Computed values

Crystal  Space group  Theory  Result
MgZnSiGeO6  R3  PBE  volumetric mass density 4.914 g/cc; nearest-neighbor distance averaged over all atoms 1.864 Å; lattice constant a 4.910 Å; unit cell dimension c 13.90 Å; average distance between Ge and its 6 nearest neighbours 1.925 Å; average distance between Si and its 6 nearest neighbours 1.820 Å
Ga4AlP4Sb  Cm  PBEsol  volumetric mass density 4.230 g/cc; nearest-neighbor distance averaged over all atoms 2.382 Å; lattice constant a 20.50 Å; b lattice parameter 3.944 Å; unit cell dimension c 5.563 Å; conventional unit-cell parameter β 105.7 deg
ScSiGeNbTe8  Cm  PBEsol  volumetric mass density 6.373 g/cc; nearest-neighbor distance averaged over all atoms 2.703 Å; lattice constant a 15.88 Å; b lattice parameter 3.836 Å; unit cell dimension c 10.78 Å; conventional unit-cell parameter β 90.34 deg
AgPt  P4/mmm  PBE  volumetric mass density 15.21 g/cc; nearest-neighbor distance averaged over all atoms 2.790 Å; average distance between Pt and its 12 nearest neighbours 2.863 Å; average distance between Ag and its 12 nearest neighbours 2.863 Å
ordered In0.25Al0.75As0.25P0.25Sb0.5  Cm  PBEsol  volumetric mass density 4.285 g/cc; nearest-neighbor distance averaged over all atoms 2.493 Å; lattice constant a 13.98 Å; b lattice parameter 4.213 Å; unit cell dimension c 7.279 Å; conventional unit-cell parameter β 99.85 deg
SrMgHfTiO6  Pmm2  PBEsol  volumetric mass density 5.529 g/cc; nearest-neighbor distance averaged over all atoms 1.993 Å; lattice constant a 5.559 Å; b lattice parameter 5.613 Å; unit cell dimension c 4.180 Å; average distance between Sr and its 12 nearest neighbours 2.877 Å
YLuTaNbO8  P2  r2SCAN  volumetric mass density 7.632 g/cc; nearest-neighbor distance averaged over all atoms 1.970 Å; lattice constant a 5.090 Å; b lattice parameter 5.419 Å; unit cell dimension c 5.281 Å; conventional unit-cell parameter β 96.02 deg
Ga2Al4P2SbAs3  P1  r2SCAN  volumetric mass density 3.954 g/cc; nearest-neighbor distance averaged over all atoms 2.416 Å; lattice constant a 6.958 Å; b lattice parameter 6.959 Å; unit cell dimension c 6.962 Å; average distance between As and its 4 nearest neighbours 2.464 Å